Simulation summary

Crystal & Space group & System & experiment & Functional & Remark & Mean electron effective mass [m_e] \\
\hline
body-centered cubic Ar & - & - & Ar (solid, Fm-3m): electron mass = 0.5 m_e (from Wannier series of Xe impurity, impurity exciton spectra) & rSCAN & - & 0.61 \\
FeLa2LiO6 & R-3 & (11-20)-plane biaxial strain: -2% & - & r²SCAN+rVV10 & not the ground state; doubtful & 1.40 \\
beta-GaS & P63/mmc & +4.5% shear strain between [11-20] and [1-100] & - & r²SCAN+D3(BJ) & - & 0.45 \\
CaCdPH & R-3m & - & - & HSE06 & - & 0.46 \\
Ca2CrO3Br & P4/nmm & - & - & rVV10 & not the ground state & 1.37 \\
PdSBr & C2/m & - & - & TASK & doubtful & 0.75 \\
C8H6Te2 & P21/c & at 0.5 GPa & - & r²SCAN & - & 1.94 \\
C9H9ClO3 & P21 & at 0.5 GPa & - & r²SCAN & doubtful & 5.82 \\
ZnAg2SiO4 & Pc & (001)-plane biaxial strain: -1.6% & - & r²SCAN & - & 0.34 \\
Sn2PbSrO6 & I-42m & (100)-plane biaxial strain: -1.5% & - & LDA & - & 0.42 \\
C4O6 & P21/c & - & - & LDA & - & 5.49 \\
C8H6N2S6 & P21/c & at 2 GPa & - & rVV10 & doubtful: the gap is so narrow that the bands may be inverted & 0.40 \\
C9H7N3OS & P-1 & - & - & PBEsol+D3 & doubtful & 5.13 \\
AlGa2As3 & C222 & - & - & GAM & - & 0.04 \\
Sn2TiS4Se2 & Cm & - & - & MGGAC & doubtful & 1.12 \\
Hf7Ca2O16 & R-3 & - & - & r²SCAN & - & 2.62 \\